wurtzite aluminum nitride, complex formed by boron at the aluminum position and the nitrogen self-interstitial (B_Al–Nᵢ), charge +1, spin 1, about Cs symmetry, nucleus: N with 4 Al at 1.84 to 1.87 Å, 2.64 Å from the atom with the most spin; r2SCAN on HSE06 geometries (remark: the ground state is unsure); quadrupole coupling eQVzz/h of ¹⁴N -0.37 MHz; net spin on the atom (in its Voronoi cell) 0.049 electrons